- scottyite (BaCu2Si2O7): DFT (r2SCAN) hole effective mass along the b axis 8.7 m_e, hole effective mass along c 9.7 m_e, hole effective mass along a 34 m_e
- Cu2HgSiTeS3 (Cm): DFT (r2SCAN) C44 35.7 GPa, C55 35.7 GPa, C66 18.0 GPa, C15 -1.1 GPa, C25 -2.1 GPa, C35 0.5 GPa
- PbTa4O11 (No. 155): r2SCAN shifted to the HSE06 gap refractive index for 589 nm light polarised normal to the c axis 2.27, real part of the refractive index for E ∥ c at 589 nm 2.34
- Zr4TiZn7 (P-1): DFT (r2SCAN) E_form -0.23 eV per atom
- MgIr2B2 (No. 70): DFT (r2SCAN) unscreened intraband plasma energy 2.15 eV, lowest bare plasma energy over all polarisations 1.10 eV, lowest plasmon frequency 19.70 eV, opaque-surface solar absorptance α_sol 54 %, VLT (10 nm film) 33 %, spectral width of the hyperbolic regime 0.45 eV
- Cs6BrF5 (No. 12): r2SCAN+rVV10 shifted to the HSE06 gap threshold energy for direct absorption of 1 per micrometer 6.41 eV, calculated absorption onset relative to the band gap 0.15 eV, threshold energy for direct absorption of 10 per micrometer 7.23 eV, direct absorption coefficient at 589 nm 0.00 per μm, photovoltaic efficiency limit of a 0.5 μm film from direct optical transitions 0.0 %
- La2Rh3ZnSi4 (No. 115): DFT (r2SCAN) EFG V_zz (La) 6.62 ×10²¹ V/m², EFG asymmetry (La) 0.66, magnitude of C_Q(La) 33.0 MHz, max. NQR freq. (La) 6.74 MHz, EFG V_zz (Zn) -1.47 ×10²¹ V/m², EFG asymmetry (Zn) 0.00
- Hg2AlSbCl4 (No. 60): r2SCAN+rVV10 barycentre of the filled part of the Sb 5p band referenced to the valence band edge E_v -1.45 eV, Cl 3p orbital occupancy per atom 5.5, barycentre of the filled part of the Cl 3p band referenced to the valence band edge E_v -2.32 eV
- C4H6FKN2O6S (No. 2): r2SCAN+rVV10 m_e* 15.00 m_e
- Cs3Pb4F12 (No. 229): DFT (r2SCAN) mean atoms-in-molecules (AIM) charge on Cs 0.92 e, mean atoms-in-molecules (AIM) charge on Pb 1.69 e, mean atoms-in-molecules (AIM) charge on F -0.79 e
- C2H8N4O4S2 (No. 2): r2SCAN+rVV10 NN H–O separation 1.00 angstrom, NN H–N separation 1.01 angstrom, NN C–N separation 1.32 angstrom, NN O–S separation 1.46 angstrom, NN C–S separation 1.67 angstrom
- Au2Al (Pnma): DFT (r2SCAN) reflectivity for light of wavelength 450 nm 65 %, reflectivity for light of wavelength 550 nm 66 %, reflectivity for light of wavelength 633 nm 67 %, reflectivity for light of wavelength 650 nm 67 %
- Rb2NaSrCl5 (No. 36): r2SCAN+rVV10 E_form -2.44 eV per atom
- Hf2Rh5Ir (No. 55): DFT (r2SCAN) (ρλ)_max (worst transport axis) 10.1 ×10⁻¹⁶ Ω m²
- CuCo5S8 (F-43m): DFT (r2SCAN) Cu 3d partial density of states at the Fermi level per eV per Cu atom 0.25, Co 3d partial density of states at the Fermi level per eV per Co atom 0.33, S 3p partial density of states at the Fermi level per eV per S atom 0.27
- FeAuTe4 (No. 12): r2SCAN+rVV10 Fe 3d orbital occupancy per atom 6.6, centroid of the occupied Fe 3d PDOS (E_F = 0) -3.06 eV, Au 5d orbital occupancy per atom 9.5, centroid of the occupied Au 5d PDOS (E_F = 0) -4.98 eV, Te 5s orbital occupancy per atom 1.9, centroid of the occupied Te 5s PDOS (E_F = 0) -11.62 eV
- TaMo3Ga2C2 (No. 156): DFT (r2SCAN) mean atoms-in-molecules (AIM) charge on Ta 1.34 e, mean atoms-in-molecules (AIM) charge on Mo 0.87 e, mean atoms-in-molecules (AIM) charge on Ga -0.36 e, mean atoms-in-molecules (AIM) charge on C -1.61 e
- Mg5In4Ga2 (Pbam): DFT (r2SCAN) calculated VBM–CBM gap 0.00 eV
- ZnAlCrS4 (No. 74): DFT (r2SCAN) mean atoms-in-molecules (AIM) charge on Zn 0.98 e, mean atoms-in-molecules (AIM) charge on Al 2.37 e, mean atoms-in-molecules (AIM) charge on Cr 1.43 e, mean atoms-in-molecules (AIM) charge on S -1.20 e
- CsAuTe (Pmma): r2SCAN+rVV10 C11 21.3 GPa, C12 12.2 GPa, C13 15.8 GPa, C22 25.3 GPa, C23 12.0 GPa, C33 25.4 GPa
- Na2B29 (Imm2): DFT (r2SCAN) C11 389 GPa, C12 35.1 GPa, C13 97.4 GPa, C22 375 GPa, C23 43.2 GPa, C33 436 GPa
- BaAgZn2 (Cmcm): DFT (r2SCAN) mean atoms-in-molecules (AIM) basin volume for Ba 30.2 Å³, mean atoms-in-molecules (AIM) basin volume for Ag 23.6 Å³, mean atoms-in-molecules (AIM) basin volume for Zn 23.3 Å³
- Pr2Ni12P7 (No. 174): DFT (r2SCAN) (ρλ)_max (worst transport axis) 56.4 ×10⁻¹⁶ Ω m²
- Cs2CaH2F2 (No. 139): hybrid DFT (HSE06) calculated minimum direct band gap 4.57 eV, calculated band gap with SOC 4.57 eV
- BaAg2SiSe2S2 (No. 5): r2SCAN+rVV10 dE_g/dP -32.7 meV/GPa, calculated dE_g/d ln V 1.42 eV, calculated change in the smallest direct energy gap per unit volumetric strain 1.46 eV, bulk modulus (K) 43.5 GPa
- ordered Rb0.5K1.5CdH4 (No. 164): DFT (r2SCAN) EFG V_zz (Rb) -7.56 ×10²¹ V/m², EFG asymmetry (Rb) 0.00, magnitude of C_Q(Rb) 24.4 MHz, max. NQR freq. (Rb) 12.2 MHz, EFG V_zz (Cd) -1.90 ×10²¹ V/m², EFG asymmetry (Cd) 0.00
- Zn3Ta2O8 (No. 15): DFT (r2SCAN) hole effective mass along the b axis 3.2 m_e, hole effective mass at 7 degrees from the crystallographic a direction 4.7 m_e, m_h at 7° to the (001) plane normal 15 m_e
- MnPtZn4 (No. 65): DFT (r2SCAN) electronic density of states N(E_F) with SO coupling 0.27 per eV per atom, binding energy per atom relative to free atoms (SOC included) 2.67 eV per atom
- Rb3Na3CaBr8 (R-3m): r2SCAN+rVV10 Rb 4p orbital occupancy per atom 6.0, barycentre of the filled part of the Rb 4p band referenced to the valence band edge E_v -8.97 eV, Br 4p orbital occupancy per atom 5.8, barycentre of the filled part of the Br 4p band referenced to the valence band edge E_v -0.73 eV
- CsNiIrF6 (Imma): r2SCAN+U total magnetic moment per atom 0.00 μB/atom
- FeIrCuGa (No. 216): DFT (r2SCAN) Fe magnetic moment 3.07 μB, Ir magnetic moment 0.27 μB
- Sr3WO6 (No. 148): DFT (r2SCAN) m*_DOS (electrons) 3.2 m_e, conduction-band effective DOS at 300 K 1.4e+20 per cm³, energy separation between the two lowest conduction bands 0.14 eV, effective hole mass 5.8 m_e, hole density-of-states effective mass 14 m_e, valence-band effective DOS at 300 K 1.4e+21 per cm³